Relaxed structures from a DFT study of HF adsorbed on Si-terminated IrSi(011) (axes b < a < c) precovered with 5.1 F per nm²

They can include metastable forms and reference structures, such as a clean host or a free molecule. Learned potentials proposed many of the starting structures, and made any amorphous part.

A slab (F9HIr48Si48), relaxed in rev-vdW-DF2 with the first 48 atoms held:
106
Lattice="13.176 0 0 -5.5698 11.9409 0 0 0 22.5" pbc="T T F"
Si 6.923 2.416 6
Si -0.296 2.818 6
Si 2.237 5.401 6
Si 8.194 5.803 6
Si -2.449 8.386 6
Si 3.507 8.788 6
Si 6.04 11.371 6
Si -1.179 11.774 6
Ir 0.398 0.6 6.788
Ir 4.62 2.107 6.788
Ir 8.888 3.585 6.788
Ir -0.066 5.092 6.788
Ir 4.201 6.571 6.788
Ir 8.423 8.078 6.788
Ir -0.485 9.556 6.788
Ir 3.737 11.063 6.788
Ir 6.696 0.194 7.05
Ir 10.963 1.672 7.05
Ir 2.009 3.179 7.05
Ir 6.277 4.657 7.05
Ir -2.677 6.164 7.05
Ir 1.59 7.643 7.05
Ir 5.812 9.15 7.05
Ir -3.096 10.628 7.05
Si 2.703 0.961 7.837
Si 8.66 1.364 7.837
Si 11.193 3.947 7.837
Si 3.973 4.349 7.837
Si 6.506 6.932 7.837
Si -0.713 7.334 7.837
Si 1.82 9.917 7.837
Si 7.777 10.319 7.837
Si 12.434 0.724 8.916
Si 5.215 1.126 8.916
Si 7.747 3.709 8.916
Si 0.528 4.111 8.916
Si 3.061 6.694 8.916
Si 9.018 7.096 8.916
Si -1.625 9.68 8.916
Si 4.331 10.082 8.916
Ir 10.131 0.415 9.704
Ir 1.222 1.894 9.704
Ir 5.444 3.401 9.704
Ir 9.712 4.879 9.704
Ir 0.758 6.386 9.704
Ir 5.025 7.864 9.704
Ir -3.929 9.371 9.704
Ir 0.339 10.849 9.704
Ir 7.507 1.501 9.873
Ir -1.372 2.96 9.88
Ir 2.821 4.481 9.884
Ir 7.118 5.945 9.879
Ir -1.866 7.472 9.88
Ir 2.431 8.93 9.88
Ir 6.623 10.456 9.878
Ir -2.258 11.912 9.875
Si 3.514 2.254 10.732
Si 9.504 2.643 10.703
Si -1.182 5.254 10.703
Si 4.817 5.627 10.702
Si 7.308 8.238 10.701
Si 0.134 8.613 10.702
Si 2.627 11.222 10.697
Si -4.556 11.599 10.702
Si 0.129 2.095 11.928
Si 6.076 2.5 11.93
Si 8.617 5.08 11.93
Si 1.397 5.482 11.93
Si 3.928 8.065 11.931
Si -3.292 8.472 11.93
Si -0.765 11.065 11.918
Si 5.198 11.452 11.931
Ir 6.856 0.269 12.462
Ir 10.957 1.846 12.486
Ir 2.163 3.254 12.5
Ir 6.272 4.835 12.484
Ir -2.523 6.239 12.483
Ir 1.582 7.819 12.496
Ir 5.965 9.22 12.482
Ir -3.104 10.811 12.487
Ir 8.353 2.837 12.712
Ir -0.526 4.299 12.716
Ir 3.669 5.824 12.713
Ir 7.964 7.287 12.716
Ir -1.02 8.813 12.707
Ir 3.276 10.269 12.719
Ir 7.47 11.791 12.712
Ir 4.164 1.326 12.764
Si 0.969 9.973 13.548
Si 9.05 0.624 13.583
Si 1.844 1.01 13.599
Si 4.368 3.624 13.604
Si 10.347 3.99 13.584
Si -0.326 6.593 13.585
Si 5.661 6.977 13.586
Si 8.163 9.578 13.588
F 9.19 0.595 15.184
F 1.703 1.154 15.189
F 4.529 3.627 15.199
F 10.252 4.128 15.181
F -0.175 6.578 15.184
F 5.566 7.114 15.183
F 8.329 9.552 15.184
F 0.784 10.215 15.157
F 4.665 0.429 15.401
H -0.309 11.643 15.514

A slab (F9HIr48Si48), relaxed in rev-vdW-DF2 with the first 48 atoms held:
106
Lattice="13.176 0 0 -5.5698 11.9409 0 0 0 22.5" pbc="T T F"
Si 6.923 2.416 6
Si -0.296 2.818 6
Si 2.237 5.401 6
Si 8.194 5.803 6
Si -2.449 8.386 6
Si 3.507 8.788 6
Si 6.04 11.371 6
Si -1.179 11.774 6
Ir 0.398 0.6 6.788
Ir 4.62 2.107 6.788
Ir 8.888 3.585 6.788
Ir -0.066 5.092 6.788
Ir 4.201 6.571 6.788
Ir 8.423 8.078 6.788
Ir -0.485 9.556 6.788
Ir 3.737 11.063 6.788
Ir 6.696 0.194 7.05
Ir 10.963 1.672 7.05
Ir 2.009 3.179 7.05
Ir 6.277 4.657 7.05
Ir -2.677 6.164 7.05
Ir 1.59 7.643 7.05
Ir 5.812 9.15 7.05
Ir -3.096 10.628 7.05
Si 2.703 0.961 7.837
Si 8.66 1.364 7.837
Si 11.193 3.947 7.837
Si 3.973 4.349 7.837
Si 6.506 6.932 7.837
Si -0.713 7.334 7.837
Si 1.82 9.917 7.837
Si 7.777 10.319 7.837
Si 12.434 0.724 8.916
Si 5.215 1.126 8.916
Si 7.747 3.709 8.916
Si 0.528 4.111 8.916
Si 3.061 6.694 8.916
Si 9.018 7.096 8.916
Si -1.625 9.68 8.916
Si 4.331 10.082 8.916
Ir 10.131 0.415 9.704
Ir 1.222 1.894 9.704
Ir 5.444 3.401 9.704
Ir 9.712 4.879 9.704
Ir 0.758 6.386 9.704
Ir 5.025 7.864 9.704
Ir -3.929 9.371 9.704
Ir 0.339 10.849 9.704
Ir 7.506 1.496 9.875
Ir -1.376 2.958 9.884
Ir 2.821 4.486 9.88
Ir 7.119 5.945 9.874
Ir -1.866 7.471 9.879
Ir 2.432 8.929 9.878
Ir 6.624 10.456 9.88
Ir -2.254 11.916 9.88
Si 3.504 2.269 10.701
Si 9.488 2.644 10.732
Si -1.181 5.252 10.702
Si 4.815 5.631 10.697
Si 7.309 8.237 10.703
Si 0.132 8.613 10.701
Si 2.623 11.222 10.702
Si -4.554 11.598 10.703
Si 0.132 2.091 11.93
Si 6.106 2.49 11.918
Si 8.628 5.07 11.93
Si 1.404 5.476 11.931
Si 3.936 8.059 11.93
Si -3.284 8.464 11.93
Si -0.746 11.046 11.93
Si 5.205 11.45 11.928
Ir 6.865 0.264 12.487
Ir 10.966 1.843 12.5
Ir 2.172 3.246 12.496
Ir 6.277 4.834 12.462
Ir -2.514 6.235 12.485
Ir 1.59 7.811 12.482
Ir 5.973 9.217 12.486
Ir -3.094 10.799 12.483
Ir 4.173 1.309 12.707
Ir -0.518 4.294 12.713
Ir 3.677 5.817 12.719
Ir 7.971 7.276 12.712
Ir -1.008 8.805 12.716
Ir 3.283 10.261 12.712
Ir 7.48 11.788 12.716
Ir 8.373 2.841 12.765
Si 4.383 3.601 13.548
Si 9.068 0.604 13.599
Si 1.868 0.999 13.584
Si 10.369 3.997 13.604
Si -0.315 6.587 13.586
Si 5.671 6.973 13.583
Si 8.173 9.571 13.584
Si 0.985 9.953 13.587
F 9.262 0.535 15.189
F 1.79 1.129 15.184
F 4.682 3.534 15.157
F 10.304 4.144 15.199
F -0.151 6.559 15.183
F 5.586 7.088 15.184
F 8.339 9.543 15.181
F 0.891 10.094 15.184
F 7.343 2.896 15.407
H 6.434 3.137 15.516

A slab (F9HIr48Si48), relaxed in rev-vdW-DF2 with the first 48 atoms held:
106
Lattice="13.176 0 0 -5.5698 11.9409 0 0 0 22.5" pbc="T T F"
Si 6.923 2.416 6
Si -0.296 2.818 6
Si 2.237 5.401 6
Si 8.194 5.803 6
Si -2.449 8.386 6
Si 3.507 8.788 6
Si 6.04 11.371 6
Si -1.179 11.774 6
Ir 0.398 0.6 6.788
Ir 4.62 2.107 6.788
Ir 8.888 3.585 6.788
Ir -0.066 5.092 6.788
Ir 4.201 6.571 6.788
Ir 8.423 8.078 6.788
Ir -0.485 9.556 6.788
Ir 3.737 11.063 6.788
Ir 6.696 0.194 7.05
Ir 10.963 1.672 7.05
Ir 2.009 3.179 7.05
Ir 6.277 4.657 7.05
Ir -2.677 6.164 7.05
Ir 1.59 7.643 7.05
Ir 5.812 9.15 7.05
Ir -3.096 10.628 7.05
Si 2.703 0.961 7.837
Si 8.66 1.364 7.837
Si 11.193 3.947 7.837
Si 3.973 4.349 7.837
Si 6.506 6.932 7.837
Si -0.713 7.334 7.837
Si 1.82 9.917 7.837
Si 7.777 10.319 7.837
Si 12.434 0.724 8.916
Si 5.215 1.126 8.916
Si 7.747 3.709 8.916
Si 0.528 4.111 8.916
Si 3.061 6.694 8.916
Si 9.018 7.096 8.916
Si -1.625 9.68 8.916
Si 4.331 10.082 8.916
Ir 10.131 0.415 9.704
Ir 1.222 1.894 9.704
Ir 5.444 3.401 9.704
Ir 9.712 4.879 9.704
Ir 0.758 6.386 9.704
Ir 5.025 7.864 9.704
Ir -3.929 9.371 9.704
Ir 0.339 10.849 9.704
Ir 7.506 1.5 9.879
Ir -1.372 2.959 9.877
Ir 2.82 4.485 9.88
Ir 7.118 5.944 9.879
Ir -1.866 7.471 9.88
Ir 2.432 8.93 9.879
Ir 6.62 10.452 9.875
Ir -2.258 11.915 9.882
Si 3.506 2.266 10.705
Si 9.504 2.642 10.7
Si -1.18 5.252 10.703
Si 4.818 5.628 10.701
Si 7.307 8.239 10.703
Si 0.133 8.612 10.702
Si 2.625 11.222 10.703
Si -4.568 11.599 10.719
Si 0.128 2.087 11.923
Si 6.088 2.493 11.928
Si 8.619 5.073 11.929
Si 1.399 5.477 11.93
Si 3.937 8.063 11.931
Si -3.285 8.461 11.926
Si -0.753 11.043 11.929
Si 5.211 11.45 11.931
Ir 6.855 0.261 12.482
Ir 10.956 1.847 12.476
Ir 2.169 3.247 12.488
Ir 6.273 4.827 12.483
Ir -2.52 6.23 12.483
Ir 1.59 7.813 12.483
Ir 5.976 9.22 12.489
Ir -3.093 10.795 12.493
Ir 4.169 1.307 12.719
Ir 8.36 2.832 12.714
Ir -0.523 4.291 12.715
Ir 3.674 5.819 12.713
Ir 7.966 7.276 12.711
Ir -1.012 8.8 12.714
Ir 3.285 10.267 12.716
Ir 7.487 11.792 12.742
Si 9.054 0.616 13.589
Si 1.879 1.012 13.567
Si 4.37 3.604 13.585
Si 10.351 3.987 13.587
Si -0.319 6.585 13.584
Si 5.666 6.969 13.586
Si 8.183 9.559 13.588
Si 0.981 9.955 13.584
F 9.189 0.601 15.187
F 1.711 1.125 15.188
F 4.526 3.574 15.183
F 10.262 4.12 15.185
F -0.155 6.558 15.182
F 5.574 7.106 15.183
F 8.377 9.513 15.183
F 0.887 10.092 15.181
F 12.326 0.134 15.431
H -0.016 0.456 15.735

A slab (F9HIr48Si48), relaxed in rev-vdW-DF2 with the first 48 atoms held:
106
Lattice="13.176 0 0 -5.5698 11.9409 0 0 0 22.5" pbc="T T F"
Si 6.923 2.416 6
Si -0.296 2.818 6
Si 2.237 5.401 6
Si 8.194 5.803 6
Si -2.449 8.386 6
Si 3.507 8.788 6
Si 6.04 11.371 6
Si -1.179 11.774 6
Ir 0.398 0.6 6.788
Ir 4.62 2.107 6.788
Ir 8.888 3.585 6.788
Ir -0.066 5.092 6.788
Ir 4.201 6.571 6.788
Ir 8.423 8.078 6.788
Ir -0.485 9.556 6.788
Ir 3.737 11.063 6.788
Ir 6.696 0.194 7.05
Ir 10.963 1.672 7.05
Ir 2.009 3.179 7.05
Ir 6.277 4.657 7.05
Ir -2.677 6.164 7.05
Ir 1.59 7.643 7.05
Ir 5.812 9.15 7.05
Ir -3.096 10.628 7.05
Si 2.703 0.961 7.837
Si 8.66 1.364 7.837
Si 11.193 3.947 7.837
Si 3.973 4.349 7.837
Si 6.506 6.932 7.837
Si -0.713 7.334 7.837
Si 1.82 9.917 7.837
Si 7.777 10.319 7.837
Si 12.434 0.724 8.916
Si 5.215 1.126 8.916
Si 7.747 3.709 8.916
Si 0.528 4.111 8.916
Si 3.061 6.694 8.916
Si 9.018 7.096 8.916
Si -1.625 9.68 8.916
Si 4.331 10.082 8.916
Ir 10.131 0.415 9.704
Ir 1.222 1.894 9.704
Ir 5.444 3.401 9.704
Ir 9.712 4.879 9.704
Ir 0.758 6.386 9.704
Ir 5.025 7.864 9.704
Ir -3.929 9.371 9.704
Ir 0.339 10.849 9.704
Ir 7.506 1.5 9.879
Ir -1.372 2.959 9.879
Ir 2.82 4.487 9.881
Ir 7.116 5.942 9.873
Ir -1.866 7.471 9.877
Ir 2.43 8.931 9.88
Ir 6.624 10.452 9.884
Ir -2.254 11.916 9.879
Si 3.506 2.267 10.703
Si 9.502 2.645 10.702
Si -1.182 5.253 10.702
Si 4.817 5.629 10.7
Si 7.318 8.226 10.726
Si 0.129 8.614 10.704
Si 2.621 11.224 10.704
Si -4.554 11.597 10.699
Si 0.128 2.095 11.928
Si 6.086 2.497 11.929
Si 8.619 5.088 11.93
Si 1.397 5.48 11.93
Si 3.924 8.068 11.92
Si -3.29 8.464 11.93
Si -0.755 11.049 11.931
Si 5.2 11.448 11.929
Ir 6.852 0.267 12.486
Ir 10.957 1.846 12.48
Ir 2.167 3.25 12.486
Ir 6.274 4.836 12.477
Ir -2.513 6.235 12.483
Ir 1.584 7.815 12.485
Ir 5.963 9.218 12.5
Ir -3.101 10.803 12.483
Ir 4.164 1.314 12.717
Ir 8.359 2.843 12.715
Ir -0.523 4.297 12.715
Ir 3.671 5.821 12.716
Ir -1.015 8.806 12.717
Ir 3.277 10.269 12.719
Ir 7.472 11.793 12.708
Ir 7.97 7.294 12.752
Si 9.051 0.623 13.585
Si 1.859 1.004 13.584
Si 4.367 3.606 13.584
Si 10.351 3.989 13.591
Si -0.319 6.59 13.591
Si 5.643 6.981 13.565
Si 8.17 9.594 13.592
Si 0.975 9.96 13.588
F 9.215 0.597 15.183
F 1.763 1.139 15.182
F 4.542 3.588 15.182
F 10.289 4.096 15.19
F -0.152 6.561 15.187
F 5.628 7.066 15.195
F 8.31 9.58 15.194
F 0.883 10.097 15.185
F 8.292 6.459 15.408
H 7.456 6.682 15.785
